tetragonal germanium(IV) oxide, under biaxial strain of -3% in the (001) plane | LAK | electron band mass: 0.26 m₀
AlGaIn2O6 in No. 187, under biaxial strain of -2.25% in the (0001) plane | WC | electron band mass: 0.25 m₀